LDA (VWN) run on ScCu2AlGa2 [Cccm] (remark: doubtful: it includes the strain energy of another functional's geometry) finished: energy of mixing from ScCu2Al3 and ScCu2Ga3 in the P6/mmm structure = -15.56 meV/atom